MACE-MPA-0 (machine-learned potential) gives neutral antisite Te on the Pd sublattice (Te_Pd) (site 1 of 2) in Au1 Pd3 Te8 in C2/m (36-atom supercell, referenced to the pure elements) a defect formation enthalpy ΔHf of 1.3 eV. PBEsol+D3(BJ) predicts that a neutral Al vacancy (site 3 of 6) in Al3PSb2 in P3m1 (36-atom cell, from the pure elements) (remark: doubtful: it includes the strain energy of another functional's geometry) has a defect formation enthalpy ΔHf of 2.6 eV.